Calculated properties

Within DFT-r2SCAN, Y3O4Cl (space group Cmcm) is found to have a Pugh's ratio B/G of 3.49, a longitudinal speed of sound of 5.86 km/s, a shear-wave speed cs of 2.67 km/s, a mean sound speed of 3.01 km/s, a TD of 349 K and a minimal lattice thermal conductivity (k_min) of 0.94 W/m-K.
Gd3Pt (space group #62) was studied in DFT-r2SCAN, where its N(EF) equals 0.86 per eV per atom.
Ti6MoAl3 (space group #11) was studied in DFT-r2SCAN, where its net spin moment equals 0.00 μ_B/atom.
Sr2PtIrN2 (space group #47) was studied in DFT-r2SCAN, where its ε2 at 0.5 eV excluding the intraband (Drude) term equals 22, its ε2 at 0.75 eV excluding the intraband (Drude) term equals 12, its ε2 at 1 eV excluding the intraband (Drude) term equals 7.9, its ε2 at 1.25 eV excluding the intraband (Drude) term equals 6.9, its ε2 at 1.5 eV excluding the intraband (Drude) term equals 4.4 and its ε2 at 2 eV excluding the intraband (Drude) term equals 4.0.
K3Na2NpO6 (space group C2/m) was studied in r2SCAN + spin-orbit coupling, where its electronic band gap at the r2SCAN+SOC level equals 1.21 eV.
KNbS2 (space group #194) was studied in DFT-r2SCAN, where its electron DOS effective mass equals 4.1 m0, its effective DOS Nc (T = 300 K) equals 2.1e+20 cm^-3, its energy difference between the first and second conduction bands equals 0.00 eV, its hole effective mass equals 0.56 m0, its hole density-of-states effective mass equals 0.55 m0 and its valence-band effective DOS at 300 K equals 1e+19 cm^-3.
Within DFT-r2SCAN, NaSiH3 (space group #62) is found to have a calculated lowest direct bandgap of 2.48 eV.
TlPaTeO6 (space group P-31c) was studied in DFT-HSE06, where its calculated lowest direct bandgap equals 3.41 eV, its calculated band gap in the presence of spin-orbit coupling equals 3.40 eV and its calculated direct band gap with SOC equals 3.40 eV.